## rock-salt NaCl (Fm-3m), neutral Cl interstitial, 32-atom cell
HSE06@PBE results
calculated maximum bandgap in the neighbourhood of the Fermi energy: 3.293 eV
calculated occupied-unoccupied gap: 2.108 eV
net spin magnetisation per cell: 1 μB
highest spin magnetic moment among all atomic sites: 0.217 μB
lab value: undoped NaCl (rock-salt, Fm-3m): band gap 8.5 eV (approximate)

## FrNa2P (Pmmn), As substituting for P, 1 in 8
HISS results
calculated maximum bandgap in the neighbourhood of the Fermi energy: 0.854 eV
calculated occupied-unoccupied gap: 0.854 eV

## CdBeSSe (P3m1, #156), Be_Cd (q = 0) defect, 36-atom cell
HSE06 results
calculated maximum bandgap in the neighbourhood of the Fermi energy: 2.181 eV
calculated occupied-unoccupied gap: 2.181 eV

## Zn2Si33C35 (P1, #1), close pair
r2SCAN+rVV10 results
calculated maximum bandgap in the neighbourhood of the Fermi energy: 1.978 eV
calculated occupied-unoccupied gap: 0.000 eV